Computed values

alpha-Al2O3 (R-3c), C on O's site next to interstitial Cu, in its lowest form at each charge by DD-r²SCAN (remark: the spin is unsure; the supercell may bias an open shell's anisotropy; not checked against measurements) → lowest eigenvalue of the elastic dipole tensor in charge state +1, with the Fermi level at the VBM (positive for lattice expansion) 14.8 eV, intermediate principal double-force moment of the defect (elastic dipole, positive = expansive), charge +1, Fermi level at the top of the valence band 17.0 eV, P_max(q = +1, E_F = E_VBM), largest eigenvalue of the elastic dipole tensor (positive = expansion) 42.9 eV
monoclinic ZrO2 (P21/c), Pb on Zr's site, net spin 1 μB at charge +1 and 0 μB at charge 0 by DD-r²SCAN (remark: such values missed their lab check) → 1D effective phonon energy ħΩ, charge +1, +1/0 CCD 32 meV, lattice relaxation energy in charge state 0, starting from the relaxed structure of charge state +1 1.46 eV, Huang–Rhys factor for lattice relaxation after the charge-state change +1 → 0, evaluated in charge state 0 35, 1D effective phonon energy ħΩ, charge 0, +1/0 CCD 37 meV, emission FWHM at 0 K for electron capture in charge state +1 0.64 eV
pristine MgO(100), ordered monolayer of the sulfonic acid C10H5F17O3S (R-SO3H → RSO3* + H*, R = 1H,1H,2H,2H-perfluorodecyl, H* on a surface anion), 2.84 molecules per nm², 1 per cell by optB88-vdW on rev-vdW-DF2 geometries (remark: this kind of calculation missed its lab check; such changes were mostly too negative) → work function shift ΔΦ on coating (vacuum-level step, excluding band bending) 1.84 eV
titanium diboride (P6/mmm, no. 191), AlB2-type structure, in tension along [10-10], other stresses relaxed by r²SCAN → lateral strain in the [-12-10] direction at 1% elongation -0.1 %, lateral strain in the [-12-10] direction at 2.5% elongation -0.2 %, lateral strain in the [-12-10] direction at 5% elongation -0.3 %, lateral strain in the [-12-10] direction at 7.5% elongation -0.4 %, lateral strain in the [-12-10] direction at 10% elongation -0.6 %, lateral strain in the [-12-10] direction at 12.5% elongation -0.7 %
C (Fd-3m), Ni on C's site, charge +2, no free-carrier scattering, 1e20 defects/cm³ by PBEsol (partly with r²SCAN force constants) + T-matrix and Boltzmann transport (remark: the same calculation in r2SCAN missed its lab check on dopants that give free carriers; from a small supercell, whose images affect the defect strongly) → κ_L (300 K, defect mass perturbation only) 667 W/(m·K), κ_L (300 K, defect IFC perturbation only) 838 W/(m·K)
β-Si3N4(0001) with surface group densities of 6.0 nm⁻² for NH2 and 6.0 nm⁻² for NH, etch step (*N)2(*NH)Ti(NH2) + HF(g) → (*N)2(*NH)TiF + NH3(g) (HF replacing NH2; Ti in place of the reacting Si atom), 1.50 nm² cell by r²SCAN+rVV10 (remark: the saddle covers only a later part of the step; charges from the smooth valence density) → partial charge (Bader) on the reacting titanium at the transition state 2.16 e, partial charge (Bader) on the reacting nitrogen at the transition state -1.31 e, partial charge (Bader) on the reacting fluorine at the transition state -0.76 e, partial charge (Bader) on the reacting hydrogen at the transition state 0.47 e
w-aluminum nitride, Os_Al defect, charge 0, spin 1/2, about Cs symmetry, nucleus: Al with 4 N at 1.89 to 1.92 Å, 3.3 Å from the atom with the most spin, mean of 2 alike by HSE06 (remark: the isotropic part lacks core polarization) → ²⁷Al isotropic hyperfine coupling constant 3.77 MHz, ²⁷Al anisotropic hyperfine constant b (A∥ = a + 2b) 0.53 MHz
interstitial H near the interface of HfO2 on Ge(001), 1.2 Å into the Ge from interface 2, the lower (001) face of Ge against HfO2, bonded to 1 O at charge +1, bonded to 1 O at charge -1 by HSE06 (remark: one site in one model; includes a wider rearrangement of the stack; the H stays a proton, with its electrons on the stack's own atoms; its depth differs with its charge; this method missed its lab check; includes rebonding) → configuration coordinate displacement ΔQ for the +1/-1 transition 26.0 amu^½ Å
the reaction Mo(CH2CHCH2)4* → Mo(CH2CHCH2)3* + CH2CHCH2* on Mo(110) precovered with 9.1 NH per nm², 1.75 nm² cell by harmonic transition-state theory on r²SCAN+rVV10//rev-vdW-DF2 (remark: the same calculation in rev-vdW-DF2 missed its lab check on clean surfaces' barriers; the layer rearranges into a higher form than its reference, and a lower one may exist; the layer has a lower arrangement that the search missed; may be too fast, as any rise to the separated fragments isn't counted) → log10(k_1/s⁻¹), forward step, T = 200 °C 7.6, log10(k_1/s⁻¹), forward step, T = 300 °C 8.7, log10(k_1/s⁻¹), forward step, T = 400 °C 9.4
wurtzite gallium nitride, Au_Ga defect, charge -1, spin 1/2, about C3v symmetry, nucleus: Ga with 4 N at 1.95 to 1.96 Å, 5.19 Å from the atom with the most spin by HSE06 → ⁶⁹Ga quadrupole coupling constant 4.67 MHz, η_EFG 0.00, Voronoi spin population of the atom 0.001 electrons, p contribution to the site's PAW-sphere spin magnetisation -0.001 electrons
GaAlAs2 (P-4m2) with Mg on 6.25% of the Ga sites (6.8×10²⁰ cm⁻³), ordered alloy, periodic array of neutral dopants, at the undoped r2SCAN lattice, no spin-orbit coupling by HSE06 on r²SCAN geometries (remark: this method missed its lab check) → rigid-band blue shift of the absorption edge of the undoped host at the same hole density 0.254 eV, Drude effective mass for an equal density of holes in the rigid bands of the undoped host 0.470 m₀, unscreened plasma energy of the undoped host in the rigid-band approximation at the same hole concentration 1.42 eV
scandium trialuminide (Pm-3m, no. 221), L12 structure, in biaxial tension in (100), equal strains in the plane, free along its normal by r²SCAN (remark: not checked against measurements; in r2SCAN an instability sets in before the peak) → ideal biaxial strength (first maximum of the true stress) 12.4 GPa, nominal equibiaxial strain at the stress maximum 10 %, ideal strength normalized by the biaxial modulus 0.054
splitting of chemisorbed Ir(CO) into a iridium adatom and adsorbed CO on Ir(100) by r²SCAN+rVV10//rev-vdW-DF2 (remark: this method puts whole depositions too far uphill) → reaction energy relative to isolated adsorbed species, without coadsorbate interactions -0.08 eV
β-silicon carbide, Au_Si defect, 3C polytype, charge -2, spin 1/2, about Cs symmetry, nucleus: Si with 4 C at 1.81 to 1.90 Å, 4.99 Å from the atom with the most spin by HSE06 (remark: the isotropic part lacks core polarization) → isotropic hyperfine constant a(²⁹Si) -11.4 MHz, anisotropic part b of the silicon-29 hyperfine interaction (where A∥ = a + 2b) -0.83 MHz
amorphous phase of In-Ga-Zn-O with 5:1:6 cation stoichiometry, Zn atom (bonded to 4 O; 2.80 Å from the defect) at interstitial H (charge -1; as a hydroxyl; nearest metals Zn at 2.6 Å, In at 2.7 Å, Ga at 2.8 Å, Zn at 2.8 Å and In at 2.8 Å) by r²SCAN (remark: not checked against measurements; a learned potential made the glass; it may ionize in a larger cell; metals trap two of the electrons, and in HSE06 such forms are almost never as stable as charge +1; without the cell's charged background, about 0.2 eV higher per unit of positive charge; with the core hole its sign may differ) → initial-state ΔBE(Zn 1s) vs. the Zn mean in the defect-free film 0.78 eV, initial-state Zn 1s core-level binding energy shift relative to the same atom in the defect-free structure 0.17 eV
dissociation step Al(CH3CH(CH2)CH3)3Cl(ad) → Al(CH3CH(CH2)CH3)3(ad) + Cl(ad) on the Al/Ir-terminated IrAl(110) slab by harmonic transition-state theory on r²SCAN+rVV10//rev-vdW-DF2 (remark: the same calculation in rev-vdW-DF2 missed its lab check on barriers; the saddle has no imaginary mode on a rigid slab; the barrier may be too low, as DFT didn't follow the whole path) → common logarithm of the rate constant of the back reaction in s⁻¹ per site, at 300 °C and unit coverages 5.5
the reaction C2H2* → 2 CH* on Al-terminated D023-ZrAl3(110) by harmonic transition-state theory on rev-vdW-DF2 (remark: this method missed its lab check on barriers) → log10(k_1/s⁻¹), forward step, T = 200 °C 2.4, log10(k_1/s⁻¹), forward step, T = 300 °C 4.3, log10(k_1/s⁻¹), forward step, T = 400 °C 5.7, common logarithm of the rate constant of the back reaction in s⁻¹ per site, at 300 °C and unit coverages 3.8, log₁₀ of the surface reaction probability per collision from the gas phase at 300 °C 0.0
A-lanthanum oxide, nearest-neighbor Ge_La–F_O pair, charge +1, spin 1/2, on the O site with 6 La at a mean 2.73 Å, about Cs symmetry, nucleus: La with 6 O at 2.33 to 2.69 Å and 1 F at 2.69 Å, 3.97 Å from the atom with the most spin, mean of 2 alike by HSE06 (remark: this charge is never the stable one; the isotropic part lacks core polarization) → ¹³⁹La isotropic hyperfine coupling constant 15.1 MHz, b(¹³⁹La) (A∥ = a_iso + 2b) 1.70 MHz
aqueous oxidation of the Ge-Ge bond of GeH3-GeH3 (a cluster model of germanium) by ClO⁻, 3 further explicit waters, etchant at 1 mol/L, one-step oxidation by r²SCAN-D4/SMD//B3LYP-D4 (remark: this method missed its lab check; the change with temperature is unreliable; only the oxidant's O transfer was searched, and its Cl transfer may be much faster; ωB97M-V's barriers for Ge and SiGe are far above those from measured etch rates) → base-10 logarithm of the per-bond Eyring rate in s⁻¹ at 80 °C and an etchant concentration of 1 mol L⁻¹ -1.4
amorphous In-Ga-O with In:Ga = 1:5, O atom (neighbours Ga at 1.83 Å (which has 4 O), Ga at 1.86 Å (4 O), In at 2.27 Å (5 O); 3.31 Å from the defect) at an O vacancy (charge 0; the missing O was bonded to 3 Ga; nearest metals Ga at 1.7 Å, Ga at 2.2 Å, Ga at 2.2 Å, Ga at 3.4 Å and Ga at 3.5 Å), 1 eV broadening, energy scale calibrated to ZnO's measured peak by LAK with a full core hole on r²SCAN geometries (remark: not checked against measurements; a learned potential made the glass; includes a lasting rearrangement of the glass) → O K-edge XANES peak height (absolute cross section, peak 1 of 3) 1.14 Mb, oxygen K-edge photoabsorption cross section at peak 2 of 3 0.71 Mb, σ_abs at the 3rd of 3 O K-edge peaks 0.43 Mb
gallium antimonide (F-43m, no. 216), Ga knock-on, bonded to 4 Sb, 144-atom cell at 0 K, kicked about 3° off [-1-1-1], 68° from pointing at a bonded neighbour, on a line that passes 2.3 Å from the Sb atom 4.5 Å ahead, one trajectory after a recoil of 6.31 eV by r²SCAN molecular dynamics → primary knock-on atom (PKA) kinetic energy E_k at a simulation time of 5.19 fs 6.16 eV, primary knock-on atom (PKA) kinetic energy E_k at a simulation time of 7.91 fs 6.01 eV, primary knock-on atom (PKA) kinetic energy E_k at a simulation time of 13.47 fs 5.63 eV, primary knock-on atom (PKA) kinetic energy E_k at a simulation time of 19.22 fs 5.24 eV, primary knock-on atom (PKA) kinetic energy E_k at a simulation time of 28.25 fs 4.70 eV, primary knock-on atom (PKA) kinetic energy E_k at a simulation time of 41.08 fs 4.02 eV
amorphous In-Zn-O with In:Zn = 2:1, Zn atom (bonded to 4 O; to 5 O without the defect; 3.06 Å from the defect) at two interstitial H from a split H2 (charge 0; as one H on metal and a hydroxyl; the metals nearest to either H are Zn at 1.7 Å, In at 2.1 Å, In at 2.6 Å, In at 2.8 Å and In at 2.9 Å) by HSE06 on r²SCAN geometries (remark: such values missed their lab check; a learned potential made the glass) → ⁶⁷Zn NQCC (C_Q) 26.7 MHz
AlEt3 adsorbed on Si(100)-(2×1), with one F on each dimer atom, coverage 0.85 per nm², reacted: split into AlC4H10F (with F from the surface, on F) and C2H5 (on Si), 1 Al-C bond opened by ωB97M-V//r²SCAN+rVV10 (remark: not checked against measurements; counts from the monomer, though the vapour can be largely dimers; other products may be lower) → reactive adsorption energy E_ads vs. gas-phase adsorbate (more negative = stronger binding) -2.61 eV
rhombohedral lanthanum aluminate, migration of the K interstitial, path: the lowest for long-range travel, charge +1 by r²SCAN (remark: not checked against measurements) → activation energy for migration 1.45 eV
a Ga dangling bond (backed by three N) with added SH near the interface of Al2O3 on Al0.25Ga0.75N(0001), 0.8 Å into the Al0.25Ga0.75N from interface 1, the Ga face, (0001), of Al0.25Ga0.75N against Al2O3 by HSE06 (remark: one site in one model; the glass itself may hold the carrier; a lower structure may be missing; the passivant also bonds to other atoms; the passivant doesn't stay bonded at the defect; the defect moves or rebonds away from this site; a nearby site is lower; a lower state of another sort isn't counted; its depth differs with its charge; this method missed its lab check) → E(+2/+1) − E_V, with E_V of Al0.25Ga0.75N 0.65 eV
Sc2O3 (amorphous), one He atom, at one cell's lowest site, centred 2.19 Å from the nearest atom of the undisturbed glass, closest contact He to O 2.31 Å, at rest by r²SCAN+rVV10 (remark: a learned potential made the glass) → Bader topological charge of He -0.05 e, max. glass-atom displacement 0.16 Å, ΔE_strain of the amorphous host 0.05 eV
amorphous Ti48W12N40, melt-quenched by PBEsol (remark: a learned potential made the glass) → W-to-closest-W separation (typ.) 2.67 Å, typical W–N distance (closest N to each W) 2.03 Å, typical W–Ti distance (closest Ti to each W) 2.70 Å, N-to-closest-N separation (typ.) 2.73 Å, typical N–Ti distance (closest Ti to each N) 1.99 Å, Ti-to-closest-Ti separation (typ.) 2.73 Å
a-Ga2O3, O atom (bonded to 4 Ga; 3.14 Å from the defect) at interstitial H (charge +1; as a hydroxyl; nearest metals Ga at 2.3 Å, Ga at 2.6 Å, Ga at 2.7 Å, Ga at 2.7 Å and Ga at 2.9 Å) by LAK on r²SCAN geometries (remark: such values missed their lab check; a learned potential made the glass) → ¹⁷O quadrupolar coupling constant C_Q 1.63 MHz
rutile GeO2 (P42/mnm) with Zr/(Zr+Ge) = 2.08% (7.5×10²⁰ cm⁻³), periodic array of neutral dopants, at the undoped r2SCAN lattice, no spin-orbit coupling by r²SCAN (remark: not checked against measurements) → conduction electron group velocity as a fraction of the undoped band's at the filling level for one electron per dopant atom, corrected for folding by the dopant superlattice 0.98, spectral weight of the unfolded conduction band at the level corresponding to one electron per dopant 96 %, site-projected CB weight on Zr (at the filling level for 1 electron/dopant) 0.2 %, replaced-atom character of the undoped conduction band at the energy corresponding to a filling of one electron per dopant 1.2 %
silver (Fm-3m, no. 225), in tension along [100], other stresses relaxed by r²SCAN (remark: past the first instability in r2SCAN) → ε_trans (⊥ load, ⊥ [010]) at ε_axial = +12.5% -3.9 %, ε_trans (⊥ load, ⊥ [010]) at ε_axial = +15% -4.4 %, ε_trans (⊥ load, ⊥ [010]) at ε_axial = +17.5% -4.9 %, ε_trans (⊥ load, ⊥ [010]) at ε_axial = +20% -5.2 %, ε_trans (⊥ load, ⊥ [010]) at ε_axial = +22.5% -5.6 %, ε_trans (⊥ load, ⊥ [010]) at ε_axial = +25% -5.8 %
amorphous phase of In-Ga-Zn-O with 1:2:1 cation stoichiometry, O atom (bonded to 1 In and 2 Ga at 1.82 to 2.10 Å) (the highest in coupling of 3 such), defect-free, quenched sample 5 by LAK on r²SCAN geometries (remark: such values missed their lab check; a learned potential made the glass) → ¹⁷O quadrupolar coupling constant C_Q 5.08 MHz
rhombohedral (R3m) InGaZnO4 in which 1% of the O is replaced by H ([H] = 4.9×10²⁰ cm⁻³), crystal with Ga and Zn in separate layers, periodic array of neutral dopants, site beside 1 Ga and 3 Zn, at the undoped r2SCAN lattice, no spin-orbit coupling by LAK on r²SCAN geometries (remark: the same calculation in HSE06 missed its lab check) → computed E_g(doped) − E_g(undoped), taken between host-like band edges 0.085 eV